PBEsol+DMFT predicts that CrFe3S4 (P-43m) has a largest lasting moment of a d shell in the paramagnet of 1.028 μB, a largest instantaneous moment of a d shell of 2.066 μB and a mass enhancement of the quasiparticles of 2.171.